First-principles data

Cr3SnN (Pm-3m, No. 221) | SevenNet-l3i5 (machine-learned potential) | energy of formation -0.18 eV per atom
KLaBr4 (P4/mmm, No. 123) | PBEsol | energy of formation -2.06 eV per atom
BaAu2HfSe4 (I222, No. 23) | r2SCAN | energy of formation -1.16 eV per atom
La6As2P3Te (C2/m, No. 12) | HSE06 | energy of formation -1.84 eV per atom
Co4CdIn3 (P4/mmm) | LDA (remark: doubtful: it includes the strain energy of another functional's geometry) | energy of formation 0.11 eV per atom
TaNb2Cu2Al7 (Cm, No. 8) | SevenNet-0 (machine-learned potential) | energy of formation -0.30 eV per atom
C8H10S4 (P2_1, No. 4) | r2SCAN-L (remark: doubtful: it includes the strain energy of another functional's geometry) | energy of formation -0.09 eV per atom
Ag5Sn2 (P4/mmm, No. 123) | MACE-MPA-0 (machine-learned potential) | energy of formation 0.05 eV per atom